Computed values

Li2ZrO3 (0 1 0) surface (Cmmm), d_slab = 19.0 Å
functional: r2SCAN
ionization potential: 6.22 eV

Ag3Te (P63/mmc), (10-10) surface, 10.7 Å film
functional: r2SCAN+SOC
ionization potential: 4.62 eV